Calculations on Al(C2H5)2(CH3O) adsorbed on Al-terminated Al3Ta(110) with detailed balance with unit sticking on rev-vdW-DF2 (remark: this method missed its lab check on binding energies; some starts fell apart, so it may be short-lived) yield a log₁₀ of the desorption rate coefficient in s⁻¹ at 200 °C of -3.1, a log₁₀ of the desorption rate coefficient in s⁻¹ at 300 °C of 0.8 and a log₁₀ of the desorption rate coefficient in s⁻¹ at 400 °C of 3.4.
With detailed balance with unit sticking on optB88-vdW//rev-vdW-DF2, we obtain for Al(C2H5)2(2,4-pentanedionate) on CoAl(110) with Al/Co termination (acac: acetylacetonate) (remark: the same calculation in rev-vdW-DF2 missed its lab check on binding energies; the program warned about an electronic state) a log₁₀ of the desorption rate coefficient in s⁻¹ at 200 °C of 0.6, a log₁₀ of the desorption rate coefficient in s⁻¹ at 300 °C of 4.2 and a log₁₀ of the desorption rate coefficient in s⁻¹ at 400 °C of 6.7.
With detailed balance with unit sticking on optB88-vdW//rev-vdW-DF2, we obtain for surface-bound Si(CH3)3(OC(CF3)(CHC(CF3)(O))) on Ru(0001) (remark: the same calculation in rev-vdW-DF2 missed its lab check on binding energies) a log₁₀ of the desorption rate coefficient in s⁻¹ at 200 °C of -9.5, a log₁₀ of the desorption rate coefficient in s⁻¹ at 300 °C of -4.3 and a log₁₀ of the desorption rate coefficient in s⁻¹ at 400 °C of -0.6.
Calculations on CH3CH(OH)CH2NCH2* on the Ni-terminated δ-Ni2Si(100) surface (axes b < a < c) with detailed balance with unit sticking on r2SCAN+rVV10//rev-vdW-DF2 (remark: the same calculation in rev-vdW-DF2 missed its lab check on binding energies) yield a log₁₀ of the desorption rate coefficient in s⁻¹ at 200 °C of -4.2, a log₁₀ of the desorption rate coefficient in s⁻¹ at 300 °C of -0.4 and a log₁₀ of the desorption rate coefficient in s⁻¹ at 400 °C of 2.3.
With detailed balance with unit sticking on rev-vdW-DF2, we obtain for IrF5 adsorbed on Ir(111) (remark: this method missed its lab check on binding energies) a log₁₀ of the desorption rate coefficient in s⁻¹ at 200 °C of -19.7, a log₁₀ of the desorption rate coefficient in s⁻¹ at 300 °C of -13.1 and a log₁₀ of the desorption rate coefficient in s⁻¹ at 400 °C of -8.5.
Calculations on Rh(acac)(cod) adsorbed on Rh(211) (acac: acetylacetonate, cod: 1,5-cyclooctadiene) with detailed balance with unit sticking on optB88-vdW//rev-vdW-DF2 (remark: the same calculation in rev-vdW-DF2 missed its lab check on binding energies) yield a log₁₀ of the desorption rate coefficient in s⁻¹ at 200 °C of -12.7, a log₁₀ of the desorption rate coefficient in s⁻¹ at 300 °C of -7.1 and a log₁₀ of the desorption rate coefficient in s⁻¹ at 400 °C of -3.1.
With detailed balance with unit sticking on rev-vdW-DF2, we obtain for CH3CH2CH2CH3 adsorbed on tetragonal MoSi2(110) with mixed Mo/Si termination (remark: this method missed its lab check on binding energies) a log₁₀ of the desorption rate coefficient in s⁻¹ at 200 °C of 10.5, a log₁₀ of the desorption rate coefficient in s⁻¹ at 300 °C of 11.5 and a log₁₀ of the desorption rate coefficient in s⁻¹ at 400 °C of 12.1.
With detailed balance with unit sticking on rev-vdW-DF2, we obtain for Al(CH3CH(CH2)CH3)2(CH2CHCH2) adsorbed on Al/Rh-terminated RhAl(110) (remark: this method missed its lab check on binding energies; a bond is so stretched that an adsorbate may be little more than its pieces) a log₁₀ of the desorption rate coefficient in s⁻¹ at 200 °C of -9.2, a log₁₀ of the desorption rate coefficient in s⁻¹ at 300 °C of -4.3 and a log₁₀ of the desorption rate coefficient in s⁻¹ at 400 °C of -0.9.
Calculations on adsorbed MoOI on Si-terminated Mo3Si(110) with detailed balance with unit sticking on r2SCAN+rVV10//rev-vdW-DF2 (remark: the same calculation in rev-vdW-DF2 missed its lab check on binding energies) yield a log₁₀ of the desorption rate coefficient in s⁻¹ at 200 °C of -37.6, a log₁₀ of the desorption rate coefficient in s⁻¹ at 300 °C of -27.8 and a log₁₀ of the desorption rate coefficient in s⁻¹ at 400 °C of -20.9.
With detailed balance with unit sticking on r2SCAN+rVV10//rev-vdW-DF2, we obtain for the CH2CH2CH2CHCH ring adsorbed on the Si-terminated (011) face of RhSi in the MnP structure (cell setting b < a < c) (remark: the same calculation in rev-vdW-DF2 missed its lab check on binding energies) a log₁₀ of the desorption rate coefficient in s⁻¹ at 200 °C of 5.8, a log₁₀ of the desorption rate coefficient in s⁻¹ at 300 °C of 7.9 and a log₁₀ of the desorption rate coefficient in s⁻¹ at 400 °C of 9.4.
With detailed balance with unit sticking on optB88-vdW//rev-vdW-DF2, we obtain for SiBr3CH3 adsorbed on W(110) (remark: the same calculation in rev-vdW-DF2 missed its lab check on binding energies) a log₁₀ of the desorption rate coefficient in s⁻¹ at 200 °C of 7.1, a log₁₀ of the desorption rate coefficient in s⁻¹ at 300 °C of 8.7 and a log₁₀ of the desorption rate coefficient in s⁻¹ at 400 °C of 9.8.
Calculations on SiH2Br2 adsorbed on Si-terminated C49-TiSi2(021) (axes a < c < b) with detailed balance with unit sticking on r2SCAN+rVV10//rev-vdW-DF2 (remark: the same calculation in rev-vdW-DF2 missed its lab check on binding energies; some starts fell apart, so it may be short-lived) yield a log₁₀ of the desorption rate coefficient in s⁻¹ at 200 °C of 12.8, a log₁₀ of the desorption rate coefficient in s⁻¹ at 300 °C of 13.3 and a log₁₀ of the desorption rate coefficient in s⁻¹ at 400 °C of 13.6.
Calculations on IrF6 adsorbed on Al/Ir-terminated IrAl(110) with detailed balance with unit sticking on rev-vdW-DF2 (remark: this method missed its lab check on binding energies; the surface itself rearranges; some starts fell apart, so it may be short-lived) yield a log₁₀ of the desorption rate coefficient in s⁻¹ at 200 °C of -27.2, a log₁₀ of the desorption rate coefficient in s⁻¹ at 300 °C of -19.6 and a log₁₀ of the desorption rate coefficient in s⁻¹ at 400 °C of -14.2.
Calculations on NO on the Ni/Si-terminated NiSi(010) surface (b < a < c setting) with detailed balance with unit sticking on RPBE//rev-vdW-DF2 (remark: the same calculation in rev-vdW-DF2 missed its lab check on binding energies) yield a log₁₀ of the desorption rate coefficient in s⁻¹ at 200 °C of -1.7, a log₁₀ of the desorption rate coefficient in s⁻¹ at 300 °C of 1.6 and a log₁₀ of the desorption rate coefficient in s⁻¹ at 400 °C of 3.9.
With detailed balance with unit sticking on r2SCAN+rVV10//rev-vdW-DF2, we obtain for adsorbed CH3CHCHC(CH3)O on Mo(110) (remark: the same calculation in rev-vdW-DF2 missed its lab check on binding energies) a log₁₀ of the desorption rate coefficient in s⁻¹ at 200 °C of -17.2, a log₁₀ of the desorption rate coefficient in s⁻¹ at 300 °C of -10.8 and a log₁₀ of the desorption rate coefficient in s⁻¹ at 400 °C of -6.3.
With detailed balance with unit sticking on rev-vdW-DF2, we obtain for surface-bound HBr on (001)-oriented, Mo/N-terminated beta-phase Mo2N (remark: this method missed its lab check on binding energies; some starts fell apart, so it may be short-lived) a log₁₀ of the desorption rate coefficient in s⁻¹ at 200 °C of 9.2, a log₁₀ of the desorption rate coefficient in s⁻¹ at 300 °C of 10.1 and a log₁₀ of the desorption rate coefficient in s⁻¹ at 400 °C of 10.7.